Calculated properties

As measured, GaAs (F-43m) has a band gap of 1.35 eV (direct). At the PBE0 level, zinc-blende GaAs shows a calculated energy band gap of 1.4 eV.
According to PBE, 211 MAX phase V2AlC (+2% biaxial strain in the (0001) plane) has a mean atomic volume of 12 Å³ per atom.
According to HSE06@PBE, GeSi3O8 in C2 (+1% biaxial strain in the (001) plane) has a calculated energy band gap of 6.8 eV.
At the PBE+U level, BaEuPbP2 in Cmc2_1 shows a mean atomic volume of 31 Å³ per atom.